Simulation summary

transition-state theory on rev-vdW-DF2//r2SCAN+rVV10 run on clean Cu(111), reaction Hf(NMe2)4 → C8H23HfN4* + H* (by C-H scission; Hf(NMe2)4 = tetrakis(dimethylamido)hafnium) at a full inhibitor layer of butanethiol (bound by BuSH → C4H9S* + ½ H2; 6.1 per nm²), less one molecule per cell,, cell footprint 1.48 nm², gas pressure set to 10 Pa (remark: not checked against measurements; a higher saddle may lie on the way; a product has no bond to the surface, and might desorb; with estimated vibrations) finished: log10 of the reverse rate constant in s⁻¹ (250 °C) = -2.5
rev-vdW-DF2 run on GaMe3 adsorbed on Mo(110), with half a layer of O in threefold hollows (2×1), molecular adsorption, coverage 0.89 nm⁻² (remark: not checked against measurements; at best metastable, as a reacted form is lower in r2SCAN+rVV10) finished: adsorption energy (negative if bound) = -0.67 eV
DFT (r2SCAN) run on NiSi2 (Fm-3m, #225) finished: lattice constant a = 5.386 Å [expt.: a = 5.406 Å (cubic)]
DFT (r2SCAN) run on interstitial H near the interface of nitrided SiO2 on the polar faces of 4H-SiC, 3.5 Å into the amorphous SiO2 from interface 1, the Si face, (0001), of 4H-SiC against nitrided SiO2, bonded to 1 C at charge +1, bonded to 1 Si at charge -1 (remark: one site in one model; shallow levels aren't counted; its depth differs with its charge) finished: stable charge with the Fermi level at the VBM of 4H-SiC = 1 e, stable charge with the Fermi level at the CBM of 4H-SiC = -1 e
HSE06//r2SCAN+rVV10 run on hydroxyl-terminated monoclinic HfO2(001) with 7.6 bridging OH/nm², loaded with 7.6 HF/nm², removal of one surface atom as HfF4(g), A = 1.05 nm² per surface cell (remark: not checked against measurements; a rebuilt layer, which a real surface needn't reach; an upper bound) finished: removal energy (at the easiest site found, with any ligands taken from the surface) = 4.27 eV
RPBE on r2SCAN+rVV10 geometries run on MFM capacitor at V = 0 (film: Pca21 Hf0.5Zr0.5O2 (001), both electrodes: W (110)), 8-cation-layer monodomain film, cation-ordered, sharp interfaces, bcc W electrodes strained to the film lattice, 1/2 excess O per terminal cation at the top interface, P referenced to cubic fluorite and directed away from the top electrode (remark: not checked against measurements; includes any change in the interface's reconstruction) finished: energy change from the stoichiometric interface (relative to O2 at 0 K, uncorrected) = -3.44 eV per O added
ωB97M-V//ωB97X-D3(BJ) run on the gas-phase dissociation AlCl2Br → AlCl2 + Br (remark: not checked against measurements) finished: bond dissociation energy at 0 K = 4.23 eV
DFT (r2SCAN) run on interfacial C at coincident Ir(111)/w-AlN(000-1) (N-terminated), area per solute 0.77 nm², supercell with 4:3 surface cells, rotation angle 30°, in-plane strains in AlN of 1% and 1% (remark: not checked against measurements; an idealized interface, with no sites tried inside the AlN) finished: free-surface segregation energy from an interstitial site in bulk Ir (negative if bound) (solute on the Ir fracture surface) = -3.56 eV
ωB97M-V without VV10//ωB97X-D3(BJ) run on gaseous Ti(MeCp)I3, name: triiodo(methylcyclopentadienyl)titanium (remark: not checked against measurements) finished: mean static electronic polarizability = 31.0 Å³
optB88-vdW//rev-vdW-DF2 run on the reaction RhH(PF3)2* → Rh(PF3)2* + H* on Rh(111) (remark: the same calculation in rev-vdW-DF2 missed its lab check; a bond is so stretched that an adsorbate may be little more than its pieces; a ligand is bound by another atom than usual) finished: activation barrier from the adsorbed reactant = 0.15 eV
DFT (r2SCAN) run on ZrB2 (P6/mmm, #191), interstitial hydrogen (H_{i}) diffusion, H in 2-fold B coordination at the rate-determining saddle point for three-dimensional diffusion finished: shortest H-B distance = 1.28 Å, distance of H from the nearest ideal B site = 1.04 Å, length of H's hop = 1.24 Å
hybrid DFT (HSE06) run on α-quartz SiO2 (P3221, #154), iron substituting for silicon (Fe_{Si}), charge -2, spin 2, about C2 symmetry, nucleus: O with 2 Si at 1.59 to 1.63 Å, 4.44 Å from the atom with the most spin, mean of 2 alike finished: isotropic ¹⁷O hyperfine coupling a = -0.76 MHz, axial ¹⁷O hyperfine coupling b (A∥ = a + 2b) = -0.15 MHz, quadrupole coupling eQVzz/h of ¹⁷O = -5.21 MHz, field-gradient asymmetry η = 0.24, net spin on the atom (in its Voronoi cell) = 0.002 electrons, net p spin on the atom (in its PAW sphere) = 0.001 electrons
DFT (r2SCAN) run on a-In–Ga–Zn–O with cation ratio In:Ga:Zn = 2:1:1, Zn atom (bonded to 4 O at 1.96 to 2.06 Å), defect-free quenched configuration #5 (remark: such values missed their lab check; a learned potential made the glass) finished: quadrupole coupling C_Q of ⁶⁷Zn = -12.4 MHz, field-gradient asymmetry η = 0.10
DFT (r2SCAN) run on regular Si-Si bond with added H and OH near the interface of SiO2 on Si(001) (model 2), 1.9 Å from interface 1 on the Si side (remark: one site in one model; shallow levels aren't counted; a lower structure may be missing) finished: stable charge across the gap of Si = 0.00 e
ωB97M-V//ωB97X-D3(BJ) run on gas-phase dissociation MoCl(NMe2)⁺ → MoCl + NMe2⁺ (remark: not checked against measurements; unsure, as CCSD(T) disagrees; a ground state's spin is unsure; the ion is taken intact, though it has a lower isomer) finished: dissociation energy at 0 K = 4.84 eV
RPBE on rescaled r2SCAN geometries run on Hf (P63/mmc, #194), hydrogen interstitial (H_{i}), in equilibrium with H2 at 1 bar, compound phases excluded finished: log10 of the solubility in H atoms per host atom (800 °C) = -2.3